sX-LDA run on MnPtSe4 in C2/m, sheet, 1 layer (remark: not the ground state; doubtful) finished: electron work function = 5.8 eV
GGA-PBEsol run on TiAu3Zn2 intermetallic in P4/mmm, tetragonal, (110) surface, 4.3 Å thick finished: electron work function = 4.5 eV